Computed values

formula, space group, functional, calculated smallest direct gap [eV]
rhombohedral Al5As4In2Sb3, R3m, HSE12, 0.598